DFT results

PBEsol predicts that tetragonal Mn₂GeSe₄ (space group I-42m) (remark: not the ground state) has a magnetic moment per atom of 1.4 μ_B/atom.
r²SCAN predicts that a (100) slab of LaAg₄Al₂ (thickness t ≈ 10 Å (ordered-cell indices), Cu substitution at the outermost Ag sites) has a calculated E_gap of 0.0 eV.
PET-OMat-S (machine-learned potential) gives triclinic Co₃Rh₅Zn₄B₄ (space group P1) a compression modulus of 185 GPa.
PBEsol gives orthorhombic MgZnAl₄O₈ (space group Amm2) an average volume per atom of 9 Å^3/atom.